{"formula": "cubic SrTiO3", "sg": "Pm-3m", "case": "+1.5% uniaxial strain along [001]", "xc": "PBE", "lowest Γ-point phonon frequency excluding acoustic modes (imaginary reported as negative) [cm^-1]": -197.2, "mean electronic dielectric constant ε∞": 6.353, "observed": "unstrained SrTiO3 (perovskite, Pm-3m): electronic permittivity 5.2"}